compound & symmetry & system & method & remark & result \\
\hline
Cu$_{2}$K$_{2}$Si$_{3}$C & I4mm & - & r²SCAN & - & hole mass (harmonic mean over directions) 0.685 m_e \\
TeP$_{2}$O$_{6}$ClF & P3 & - & HSE06+D3 & doubtful: two programs disagree under rev-vdW-DF2 & hole mass (harmonic mean over directions) 2.517 m_e \\
ordered Be$_{3}$Cd$_{0.5}$Hg$_{0.5}$S$_{4}$ & F$\bar{4}$3m & - & MVS & - & hole mass (harmonic mean over directions) 0.578 m_e \\
MnS2O6F2 & P-3 & sheet, 3 layers & HSE06+D3(BJ) & - & hole mass (harmonic mean over directions) 3.277 m_e; largest spin moment on one atom 4.479 μB \\
CdInTlGeSe$_{4}$ & I222 & - & rMS-RPBEl & - & hole mass (harmonic mean over directions) 0.676 m_e \\
Ca$_{3}$SiO$_{4}$Br$_{2}$ & P$\bar{1}$ & - & HSE06 & doubtful & hole mass (harmonic mean over directions) 1.076 m_e \\
Ti2Ni2GaBi & I-42d & - & r²SCAN & - & hole mass (harmonic mean over directions) 0.871 m_e \\
PbGe$_{3}$STe$_{2}$Se & Cm & - & r²SCAN & doubtful & hole mass (harmonic mean over directions) 0.582 m_e \\
HgZn$_{3}$Cd$_{2}$S$_{5}$Te & P1 & - & PBEsol & - & hole mass (harmonic mean over directions) 0.254 m_e; energy of mixing from Cd2Zn4S5Te and Cd2Hg4S5Te in the P3 structure -4.793 meV/atom \\
CdAcPO & P4/nmm & - & r²SCAN & - & hole mass (harmonic mean over directions) 0.384 m_e \\
PtSn$_{2}$S$_{6}$ & C2/m & 2D sheet, thickness 1 layer & rev-vdW-DF2 & - & hole mass (harmonic mean over directions) 0.543 m_e \\
CaTlSbCl6 & P312 & - & PBEsol & - & hole mass (harmonic mean over directions) 1.443 m_e; shear modulus (Hill average) 5.60 GPa; Young's modulus (Hill average) 15.06 GPa; elastic constant C11 31.39 GPa; elastic constant C12 20.14 GPa \\